Calculated properties

Within TM, Sr₃MgAl₈ (R3m, no. 160) (remark: doubtful) is found to have a D(E) averaged from about 0.4 eV below to about 0.4 eV above EF of 0.553 states/eV per atom.
Within r2SCAN+SOC, a neutral Ga vacancy defect in IrZnGa (P6̄2m, no. 189) (27-atom cell) is found to have a D(E) averaged from about 0.4 eV below to about 0.4 eV above EF of 0.371 states/eV per atom.
Within HSE06 hybrid DFT, ScNb₂Rh₉ (P4/mmm, no. 123) is found to have a D(E) averaged from about 0.4 eV below to about 0.4 eV above EF of 0.501 states/eV per atom.
Hf₇TiCo₄Au₄ (Cm, no. 8) was studied in DFT (PBEsol), where its D(E) averaged from about 0.4 eV below to about 0.4 eV above EF equals 0.659 states/eV per atom and its ΔH_mix relative to Hf₂CoAu (P21/m) and Ti₂CoAu (P21/m) equals 7.248 meV/atom.